Computed values

1. ZrO2(001) (P42/nmc)/TiAl(110) (P4/mmm) interface: r²SCAN+rVV10 (remark: this method missed its lab check) out-of-plane static dielectric constant of the film 17.9